Formula, Space group, Case, Functional, Remark, Defect formation energy at mid-gap [eV]
Cu1 Se2 Y1, "C2/m, #12", "copper vacancy defect, in the growth that favours it most", r2SCAN with HSE06 band edges, -, -0.14
sillimanite (Al2SiO5), -, "magnesium dopant on an aluminum site, site 4a at 0 0 0, in the growth that favours it most", r2SCAN with HSE06 band edges, further charges may be stable, -0.01
K2Na4Be2O5, P42/mnm, "Na on K's site, in the growth that favours it most", r2SCAN with HSE06 band edges, "Its formation energy is below zero at every Fermi level, so either the crystal takes up this defect in bulk, or a competing phase that would limit it isn't listed", -0.16
Bi1 S3 Sc1, "P2_1/m, #11", "tin dopant on a bismuth site, in the growth that favours it most", r2SCAN+rVV10 with HSE06 band edges, -, 0.50
Al1 H6 K2 Li1, "R-3m, #166", "dysprosium dopant on a lithium site, in equilibrium with the phases into which the crystal would decompose", r2SCAN with HSE06 band edges, -, 2.72
Mg1 N2 Zn2, "P-3m1, #164", "nitrogen vacancy defect, in equilibrium with the phases into which the crystal would decompose", r2SCAN with HSE06 band edges, further charges may be stable, 0.51
O2 Rb1 Y1, "R-3m, #166", "barium dopant on a rubidium site, in the growth that favours it most", r2SCAN with HSE06 band edges, further charges may be stable, -0.20
B-Ta2O5, -, "fluorine dopant on an oxygen site, site 8f at 0.11 0.45 0.97, in the growth that favours it most", r2SCAN with HSE06 band edges, further charges may be stable, -1.33
Cu1 K1 S1, "Pnma, #62", "chlorine dopant on a sulfur site, in the growth that favours it most", r2SCAN+rVV10 with HSE06 band edges, -, 2.52
Ca2 Cl1 O4 V1, "Pbcm, #57", "calcium-on-vanadium antisite, in the growth that favours it most", r2SCAN with HSE06 band edges, -, 5.49
Cu3 Se4 V1, "P-43m, #215", "selenium self-interstitial, in the growth that favours it most", r2SCAN with HSE06 band edges, -, 2.17
Ca1 Ga2 Se4, "I422, #97", "calcium vacancy defect, in the growth that favours it most", r2SCAN+rVV10 with HSE06 band edges, -, 0.34
MgO2, Pa-3, "O vacancy, in equilibrium with the phases into which the crystal would decompose", r2SCAN with HSE06 band edges, -, 1.04
Ca3 Na2 O16 Si6, "P-1, #2", "phosphorus dopant on a silicon site, site 2i at 0.29 0.92 0.65, in the growth that favours it most", r2SCAN with HSE06 band edges, -, 0.56
LiNbO3-type ZnGeO3, "R3c, #161", "nitrogen dopant on an oxygen site, in the growth that favours it most", r2SCAN with HSE06 band edges, -, 2.74
BaB2Se4, Cccm, "Eu on Ba's site, in the growth that favours it most", r2SCAN+rVV10 with HSE06 band edges, -, 0.24